Task: estimate the r2SCAN+rVV10 result for a neutral Ag monovacancy in AgScTe2 (P-3m1) (Ag-rich).
Answer: formation energy -0.1 eV

Q: What does r2SCAN+U give for a neutral V vacancy in Sc2V3O8 (P-1) (V-rich)?
A: The formation energy is 4.1 eV.

Q: What does r2SCAN give for a neutral Cu monovacancy in Cu2ZnIn2S5 (Cm) (Cu-rich)?
A: The formation energy is 0.3 eV.

Task: estimate the r2SCAN result for a neutral N vacancy in ZrMoN (P4/nmm) (N-rich).
Answer: formation energy 3.6 eV

Q: What does r2SCAN give for a neutral Se monovacancy in PdRh2Se4 (C2/m) (Se-rich)?
A: The formation energy is 1.6 eV.

Task: estimate the r2SCAN result for a neutral Ni monovacancy in K2NiAs2 (Cmcm) (Ni-rich).
Answer: formation energy 0.9 eV

Task: estimate the r2SCAN result for a neutral Fe monovacancy in FeGeSi30 (P1) (Fe-rich).
Answer: formation energy 1.4 eV

Q: What does HSE06 give for a neutral O monovacancy in ordered Mg0.75Cd0.25O (Pmn21) (O-rich)?
A: The formation energy is 4.8 eV.

Q: What does r2SCAN+rVV10 give for a neutral Ag monovacancy in Y5AgTe4 (I4/m) (Ag-rich)?
A: The formation energy is 1.3 eV.

Task: estimate the PBEsol result for a neutral N monovacancy in Zr2InN (P63/mmc) (N-rich).
Answer: formation energy 4.8 eV

Task: estimate the r2SCAN result for a neutral O monovacancy in Cd2UO5 (C2/c) (O-rich).
Answer: formation energy 3.5 eV

Q: What does r2SCAN+rVV10 give for a neutral Te vacancy in SbAs3Te6 (P21/m) (Te-rich)?
A: The formation energy is 1.1 eV.